Computed values

[rev-vdW-DF2] Al(2,4-pentanedionato)(CH3) adsorbed on the (100) face of Rh, acac: acetylacetonate: net QTAIM charge on the adsorbate = 0.17 e, ΔΦ upon adsorption (1 adsorbate per 1.16 nm²) = -0.81 eV, highest harmonic vibrational frequency of the adsorbate = 3061 cm-1
[HSE06] monoclinic InGaZnO4 in P2/m, No. 10, H(i)-N(O) associate, with an ordered cation distribution, O site with local environment 2 Ga + 2 Zn, mean neighbour distance 2.03 Å, net spin moment 1 μB when the charge is +1 and 0 μB when it is 0, in a metastable geometry when it is +1 (remark: one charge is never the lowest (negative U); the pair isn't bound at some charges; such values missed their lab check): accepting-mode phonon energy ħΩ for charge state +1, along the +1/0 configuration coordinate = 30 meV, Franck–Condon energy EFC in final charge state 0, from the ground-state geometry of initial charge state +1 = 0.76 eV, Huang–Rhys factor for lattice relaxation after the charge-state change +1 → 0, evaluated in charge state 0 = 18, accepting-mode phonon energy ħΩ for charge state 0, along the +1/0 configuration coordinate = 34 meV, PL band width W(0 K) for electron capture by the +1 state = 0.46 eV
[HSE06] Si vacancy with N in place of C beside it near the interface of nitrided SiO2 on the polar faces of 4H-SiC, 4H-SiC (0001) Si-face/SiO2 after nitridation, interface 1, 3.2 Å into the 4H-SiC (remark: one site in one model; the defect moves or rebonds away from this site; its rebonding leaves an atom further out short of a bond; a broken-symmetry spin state; this method missed its lab check): +2/0 trap level above the valence band edge of 4H-SiC = 0.63 eV
[r²SCAN ΔSCF on r²SCAN+rVV10 geometries] clean Cu2O(111) slab, surface Cu atom (bonded to O, and to N of the adsorbate; 0.5 Å below the adsorbate-free surface's top heavy atom) beside intact adsorbed pyridine, adsorbed at an areal density of 0.81/nm² (remark: its lab check passed, but had no case like this; another termination may be more stable; the surface is metastable, as it has a lower form; includes a rearrangement of the slab; less sure for a transition metal in a compound): XPS chemical shift of Cu 2p3/2 from the substrate component = 0.53 eV, initial-state term of ΔEB(Cu 2p3/2) relative to the substrate line = 0.23 eV, Cu 2p3/2 core-level shift from the substrate line (final-state part only) = 0.30 eV
[PBEsol on rescaled r²SCAN geometries] cubic Al in Fm-3m, No. 225, Br(i) defect, most stable position, Br coordination: 4 Al, Br source: Br2(g) (remark: not checked against measurements; the small cell strains the interstitial, raising its energy): dissolution energy neglecting zero-point vibrations = 3.91 eV, energy of dissolution (r2SCAN ZPVE included) = 3.94 eV
[RPBE] Zn at the Σ11 (332)[1-10] symmetric tilt grain boundary in bcc Mo, 1.07 solute atoms per nm² (remark: the same calculation in r2SCAN missed its lab check): segregation energy at the most stable site, relative to the most stable site in bulk Mo (negative = bound) = -0.48 eV
[HSE06] rutile SnO2 in P4_2/mnm, No. 136, In(Sn)-In(Sn) associate, charge +1, spin 3/2, about C1 symmetry, nucleus: Sn with 6 O at 2.00 to 2.13 Å, 2.13 Å from the atom with the most spin (remark: a lower, rearranged state exists; a state with opposed spins is lower; the ground state is unsure): atomic spin population (Voronoi partitioning) = -0.007 electrons, spin-up minus spin-down s occupation in the atom's PAW sphere = -0.004 electrons, net p-electron spin within the atom's projector augmented-wave sphere = -0.007 electrons, d contribution to the site's PAW-sphere spin magnetisation = -0.003 electrons, atomic f spin population ρf (PAW sphere) = 0.001 electrons
[r²SCAN with HSE06 band edges] cubic MgZn7Se8 in F-43m, No. 216, B(i) defect, alloy with ordered site occupancies (remark: a lower state may be missing; the guest may have taken a host atom's site): maximum stable charge state = 3 e
[r²SCAN+rVV10] Hf0.5Zr0.5O2 (polar orthorhombic Pca2₁) doped with Sr on 3.12% of the cation sublattice and charge-balanced by vacancies on 1.56% of O sites, biaxially strained (-2%) (001) film, single Zr16Hf15SrO63 SQS, coherent polarization reversal by exchange of the polar and nonpolar spacer layers (remark: this method missed its lab check; real films switch at far lower fields): homogeneous-switching coercive field from the path's steepest slope, forward = 12.1 MV/cm, Ec,int from the path's maximum slope, backward direction = 10.5 MV/cm
[harmonic transition-state theory on r²SCAN+rVV10//rev-vdW-DF2] Si2Cl6(ads) → SiCl2SiCl3(ads) + Cl(ads) on Si-terminated Mo3Si(110), CO-precovered at 3.0 nm⁻², surface cell area 1.35 nm² (remark: the same calculation in rev-vdW-DF2 missed its lab check on clean surfaces' barriers; any barrier to entering the layer is left out; DFT didn't follow the whole path; may be too fast, as any rise to the separated fragments isn't counted): common logarithm of the reaction probability per surface collision from the gas phase at 300 °C, layer blocking not included = -0.4
[r²SCAN+rVV10 on rescaled r²SCAN geometries] hexagonal TaN in P-6m2, No. 187, S(i) defect, kick-out configuration with S on the N site, in equilibrium with 1 bar S2, provided no compound precipitates (remark: not checked against measurements; the small cell strains the interstitial, raising its energy): log10 of the equilibrium concentration of dissolved S in atoms per host atom at 100 °C = -87.3, log10 of the equilibrium concentration of dissolved S in atoms per host atom at 400 °C = -50.6, log10 of the equilibrium concentration of dissolved S in atoms per host atom at 800 °C = -33.6
[optB88-vdW//rev-vdW-DF2] reaction Ir(CH2CHCHCH2)(Cp)* → Ir(CH2CHCHCH2)* + (Cp)* on Ir(111) precovered with 7.4 O per nm², surface cell area 1.61 nm² (remark: the same calculation in rev-vdW-DF2 missed its lab check on clean surfaces' barriers; DFT didn't follow the whole path): activation barrier relative to the adsorbed reactant = 1.04 eV
[DD-RSH-CAM] paratellurite (TeO2), Pb(Te) defect (remark: this charge state isn't settled): nearest-neighbour distance dNN of Pb (neighbour: O), charge +4 = 2.11 Å, Pb dopant offset from the lattice site at q = +4 = 1.35 Å, nearest-neighbour distance dNN of Pb (neighbour: O), charge 0 = 2.02 Å, Pb dopant offset from the lattice site at q = 0 = 0.10 Å, nearest-neighbour distance dNN of Pb (neighbour: O), charge -2 = 2.25 Å, Pb dopant offset from the lattice site at q = -2 = 0.38 Å
[DD-PBE0 on r²SCAN geometries] amorphous GeS2 with one added W atom, ensemble mean over amorphous models, lowest-energy site in each (remark: not checked against measurements; a learned potential made the glass; the guest binds to a flaw of the glass in some cells; inside a band): ε(4+/2+) − Ev = -0.48 eV
[ωB97X-D3(BJ)] the gas-phase oxidative addition IrH(PF3)3 + HCl → IrH2Cl(PF3)3: distance in the product between the formerly bonded Cl and H atoms = 2.93 Å, Cl–H Mayer bond order in the product (broken bond) = 0.00, length of the newly formed Ir–Cl bond in the product = 2.43 Å, Mayer bond index for the Ir-Cl bond formed in the product = 0.61, length of the newly formed Ir–H bond in the product = 1.62 Å, Mayer bond index for the Ir-H bond formed in the product = 0.75
[HISS] diamond cubic Si in Fd-3m, No. 227, C(Si)-C(Si) associate, total spin moment of 0 μB in the 0 charge state and 1 μB in the -1 charge state (remark: the spin is unsure; may be a broken-symmetry spin state; the pair isn't bound at some charges): generalised configuration coordinate offset ΔQ between the 0 and -1 charge states = 0.92 amu^½ Å, largest atomic displacement between the 0 and -1 charge states = 0.08 Å
[HSE06] orthorhombic MgZnO2 in Pmc2_1, No. 26, F(i) defect, chemically ordered alloy, elemental reservoirs (Δμi = 0 for all species) (remark: a lower state may be missing; the guest may have taken a host atom's site; not checked against measurements): defect formation energy at the valence band maximum (q = +1) = -1.91 eV
[harmonic transition-state theory on optB88-vdW//rev-vdW-DF2] the reaction Mo(NH)(CO)3* → Mo(CO)3* + NH* on Mo/N-terminated β-Mo2N(001) (remark: the same calculation in rev-vdW-DF2 missed its lab check on barriers; a ligand is bound by another atom than usual): 300 °C reverse rate constant per site at unit coverages, log10(k/s⁻¹) = 9.4
[harmonic transition-state theory on optB88-vdW//rev-vdW-DF2] reaction Ti(CH2)(CH3)Cp2* → Ti(CH3)Cp2* + CH2* on N/Ti-terminated TiN(100) (remark: the same calculation in rev-vdW-DF2 missed its lab check on barriers; the barrier may be too low, as DFT didn't follow the whole path): log10 k_fwd (s⁻¹) at 200 °C = 0.3, log10 k_fwd (s⁻¹) at 300 °C = 2.6, log10 k_fwd (s⁻¹) at 400 °C = 4.2, 300 °C reverse rate constant per site at unit coverages, log10(k/s⁻¹) = 4.4
[rev-vdW-DF2] the reaction CH3N(CH)CH2CH2N(CH3)CH3* → CH3N(CH3)CH2CH2NCH3* + CH* on Al-terminated Ni2Al3(10-11) (remark: this method missed its lab check): activation barrier relative to the adsorbed reactant = 0.79 eV
[HSE06] HfO2/SiO2 on Si(110), Hf atom (bonded to 6 O at 1.86 to 2.57 Å; 2.5 Å from the defect's centre; 2.2 Å into the amorphous HfO2 from the SiO2/HfO2 interface nearest the channel's lower face) at interstitial H (charge +1; 1.2 Å into the amorphous HfO2 from the SiO2/HfO2 interface nearest the channel's lower face) in a stack (remark: one small model of the interface): q_IAO(Hf) in the ground state = 1.56 e
[optB88-vdW//rev-vdW-DF2] SiH2I2* → SiHI2* + H* on the Si-terminated NbSi2(10-12) surface (remark: the same calculation in rev-vdW-DF2 missed its lab check; the barrier may be far too high, as the top wasn't joined to the reactant; it probably has a faster way to split; no saddle, as the path falls straight to the products; further bonds break past the saddle): apparent activation energy along the proposed path, relative to the reactant in the gas phase = -0.98 eV
[HSE06] β-Si3N4 in P63/m, Rh on Si's site, charge -2, spin 3/2, about Cs symmetry, nucleus: N with 3 Si at 1.71 to 1.74 Å, 4.53 Å from the atom with the most spin: ¹⁴N isotropic hyperfine coupling constant = 1.25 MHz, dipolar hyperfine coupling T of ¹⁴N (A∥ = A_iso + 2T) = 0.23 MHz, e²Qq/h (¹⁴N) = -2.35 MHz, EFG asymmetry parameter η = 0.22, atomic spin population (Voronoi partitioning) = 0.012 electrons, spin-up minus spin-down s occupation in the atom's PAW sphere = 0.001 electrons
[HSE06] monoclinic ZrO2, Ga(Zr)-Al(Zr) associate, charge -1, spin 1/2, about C1 symmetry, nucleus: O with 1 Al at 1.95 Å and 2 Zr at 2.04 to 2.05 Å, 2.38 Å from the atom with the most spin (remark: this charge is never the stable one): smallest-magnitude principal value of the ¹⁷O hyperfine tensor = -6.98 MHz, ¹⁷O A-tensor eigenvalue of intermediate magnitude = -7.31 MHz, oxygen-17 hyperfine interaction tensor eigenvalue farthest from zero = -63.3 MHz, core correction A1c to the ¹⁷O Fermi-contact hyperfine coupling = 15.6 MHz